Calculated properties

formula & case & method & remark & result \\
\hline
GaEt3 adsorbed on Si(100)-(2×1), with one OH and one H on each dimer, and every OH on the same side of the row & molecular adsorbate, areal density 0.85 nm⁻² & HSE06-D3//r²SCAN+rVV10 & not checked against measurements & Ead (negative values indicate attraction to the surface) -1.04 eV \\
adsorption of AlCl₃ on fluorinated anatase TiO₂(101) bearing 5.2 terminal and 5.2 bridging F per nm² & molecular adsorbate, areal density 0.86 nm⁻² & HSE06-D3//r²SCAN+rVV10 & not checked against measurements; counts from the monomer, though the vapour can be largely dimers & Ead (negative values indicate attraction to the surface) -1.07 eV \\
AlCl₃ on clean MgO(100) & molecular adsorbate, areal density 0.71 nm⁻² & r²SCAN+rVV10 & not checked against measurements; counts from the monomer, though the vapour can be largely dimers & Ead (negative values indicate attraction to the surface) -2.90 eV \\
SiH₄ on unpassivated Ge(111) (2×2) with adatoms and rest atoms & molecular adsorbate, areal density 0.60 nm⁻² & RPBE-D3//r²SCAN+rVV10 & the same calculation in r2SCAN+rVV10 missed its lab check & Ead (negative values indicate attraction to the surface) -0.23 eV \\
SiH₂Cl₂ on hydroxylated α-Al₂O₃(0001) with 15.3 bridging OH per nm² & molecular adsorbate, areal density 0.73 nm⁻² & rev-vdW-DF2//r²SCAN+rVV10 & not checked against measurements; a bond of the surface opens & Ead (negative values indicate attraction to the surface) -0.52 eV \\
SiH4 adsorbed on α-cristobalite SiO2(101) with 4.9 single silanols per nm² & coverage 0.61 per nm², intact & HSE06-D3//r²SCAN+rVV10 & the same calculation in r2SCAN+rVV10 missed its lab check & Ead (negative values indicate attraction to the surface) -0.27 eV \\
HCl adsorbed on the Si-terminated CoSi₂(111) surface precovered with 16.1 Si atoms/nm² & surface cell area 1.12 nm² & r²SCAN+rVV10//rev-vdW-DF2 & the same calculation in rev-vdW-DF2 missed its lab check on clean surfaces & adsorption energy, with more negative values meaning stronger binding -0.20 eV; ΔE_ads relative to the clean surface (positive = weaker adsorption) 0.02 eV \\
cyclic CH₂CH₂CH₂CHCH adsorbed on the Ru(101̄5) surface & - & r²SCAN+rVV10//rev-vdW-DF2 & the same calculation in rev-vdW-DF2 missed its lab check & adsorption energy, with more negative values meaning stronger binding -2.29 eV; ΔEf [CH₄(g)/H₂(g) reference] 3.13 eV \\
Ni(CO)4 adsorbed on Al/Ni-terminated NiAl(110) precovered with 22.4 Ni per nm² & 0.94 nm² cell & RPBE//rev-vdW-DF2 & the same calculation in rev-vdW-DF2 missed its lab check on clean surfaces; the surface itself rearranges; an adsorbed state may be short-lived; it may split as it lands & adsorption energy, with more negative values meaning stronger binding -1.51 eV \\
Co(CH2CHCH2)(CO)3 adsorbed on Co/Si-terminated CoSi(100) & - & RPBE//rev-vdW-DF2 & the same calculation in rev-vdW-DF2 missed its lab check; some starts fell apart, so it may be short-lived & adsorption energy, with more negative values meaning stronger binding -0.17 eV; E_form using solid Co and CH₄, H₂O and H₂ gases as references 9.45 eV \\
SiCl₂I₂ adsorbed on the Si-terminated TiSi(210) surface (b < c < a) & - & optB88-vdW//rev-vdW-DF2 & the same calculation in rev-vdW-DF2 missed its lab check; an adsorbate has partly split; some starts fell apart, so it may be short-lived & adsorption energy, with more negative values meaning stronger binding -2.13 eV; formation energy ΔEf with respect to gaseous HCl, SiH₄, HI and H₂ -5.08 eV \\
Mo((CH3)3CN)2(N(CH3)2)2 adsorbed on Mo(110) precovered with 4.6 H per nm² & surface cell area 1.75 nm² & r²SCAN+rVV10//rev-vdW-DF2 & the same calculation in rev-vdW-DF2 missed its lab check on clean surfaces & adsorption energy, with more negative values meaning stronger binding -5.23 eV; ΔE_ads relative to the clean surface (positive = weaker adsorption) 0.04 eV \\
adsorbed BCl₃ on a bare monoclinic HfO₂ (1̄11) surface & molecular adsorbate, areal density 0.76 nm⁻² & RPA@PBEsol//r²SCAN+rVV10 & not checked against measurements & Ead (negative values indicate attraction to the surface) -2.72 eV \\
BuSH adsorbed on TiN(111), with a full layer of O in the places of the next N & molecular adsorbate, areal density 1.08 nm⁻² & r²SCAN+rVV10 & not checked against measurements; an idealized termination & Ead (negative values indicate attraction to the surface) -0.62 eV \\
I-precovered Ir(111) (6.8 I per nm²) with adsorbed H₂ & surface cell area 1.03 nm² & RPBE//rev-vdW-DF2 & the same calculation in rev-vdW-DF2 missed its lab check on clean surfaces; an adsorbed state may be short-lived & adsorption energy, with more negative values meaning stronger binding 0.02 eV; ΔE_ads relative to the clean surface (positive = weaker adsorption) -0.01 eV \\
H2S adsorbed on hydroxylated wurtzite ZnO(10-10), with 3.0 terminal OH, 3.0 bridging OH and 3.0 H2O per nm² & coverage 0.75 per nm², intact & RPBE-D3//r²SCAN+rVV10 & not checked against measurements; at best metastable, as a reacted form is lower in r2SCAN+rVV10 & Ead (negative values indicate attraction to the surface) -0.41 eV \\
SiH(CH3)3 adsorbed on Cu(111) & - & RPBE//rev-vdW-DF2 & the same calculation in rev-vdW-DF2 missed its lab check & adsorption energy, with more negative values meaning stronger binding 0.19 eV; E_f [CH₄(g)/SiH₄(g)/H₂(g) reference] 1.18 eV \\
CH3CCH adsorbed on Mo/Si-terminated tetragonal MoSi2(110) & - & RPBE//rev-vdW-DF2 & the same calculation in rev-vdW-DF2 missed its lab check & adsorption energy, with more negative values meaning stronger binding -2.05 eV; ΔEf [CH₄(g)/H₂(g) reference] 2.91 eV \\
HNMe2 adsorbed on fluorinated bixbyite In2O3(111), with 3.4 bridging F per nm² & molecular adsorbate, areal density 0.56 nm⁻² & ωB97M-V//r²SCAN+rVV10 & not checked against measurements & Ead (negative values indicate attraction to the surface) -1.60 eV \\
TiCl₄ on clean Cu₂O(111) & molecular adsorbate, areal density 0.81 nm⁻² & rev-vdW-DF2//r²SCAN+rVV10 & not checked against measurements; distant slab atoms move, so it may depend on the cell's size; the surface is metastable, as it has a lower form & Ead (negative values indicate attraction to the surface) -2.71 eV \\
chlorine adatom on a clean palladium (111) surface & coverage of 0.95 nm⁻² & vdW-DF2 & the same calculation in r2SCAN+rVV10 missed its lab check & Ead (negative values indicate attraction to the surface) -2.74 eV; Ead referenced to 0.5 Cl₂ -1.60 eV \\
CpH adsorbed on Al-terminated θ-CuAl2(001) & - & optB88-vdW//rev-vdW-DF2 & the same calculation in rev-vdW-DF2 missed its lab check & adsorption energy, with more negative values meaning stronger binding -1.57 eV; ΔEf [CH₄(g)/H₂(g) reference] 4.40 eV \\
cyclo[C(CH3)(SiH3)CHCHCHCH] adsorbed on Sc/Si-terminated ScSi(010) (axes c < a < b) & - & rev-vdW-DF2 & this method missed its lab check; the program warned about an electronic state & adsorption energy, with more negative values meaning stronger binding -2.10 eV; E_f [CH₄(g)/SiH₄(g)/H₂(g) reference] 4.50 eV \\
SiMe3Cl adsorbed on a free sheet of graphene & molecular adsorbate, areal density 0.77 nm⁻² & rev-vdW-DF2//r²SCAN+rVV10 & not checked against measurements & Ead (negative values indicate attraction to the surface) -0.36 eV \\
O3 adsorbed on amorphous InGaZnO4 with 6.9 OH per nm² & coverage 0.86 per nm², intact & RPBE-D3//r²SCAN+rVV10 & not checked against measurements; one small patch, and a learned potential made the glass; the surface is metastable, as it has a lower form; a bond of the surface opens & Ead (negative values indicate attraction to the surface) -0.42 eV \\